Ga2SeS, neutral missing S atom (VS) in a sheet, relative to the pure elements, supercell of 36 atoms | PET-OMat-S (machine-learned potential) | ΔE_f 2.8 eV
cobalt aluminide in C2/m, neutral Co-on-Al antisite defect (CoAl), 36-atom simulation cell, Al-rich chemical potentials | r2SCAN (remark: doubtful: it includes the strain energy of another functional's geometry) | ΔE_f 1.6 eV
GeSi3O8 in Cmmm, neutral missing O atom (VO) (site 3 of 3), relative to the pure elements, supercell of 24 atoms | AM05 (remark: doubtful: it includes the strain energy of another functional's geometry) | ΔE_f 4.5 eV
Mn2PtNi5 in P4/mmm, neutral missing Ni atom (VNi) (next to 4 Mn, 6 Ni and 2 Pt), relative to the pure elements, supercell of 32 atoms | PBEsol | ΔE_f 2.0 eV